First-principles data

Compound; Method; Theoretical E_g^KS(zinc-blende phase) − E_g^KS(initial phase) [eV]; Volumetric change ΔV/V on adopting the sphalerite (B3) structure [%]
NaCl-type lithium bromide; the relaxation of a second structure type (r²SCAN); -0.22; 21.5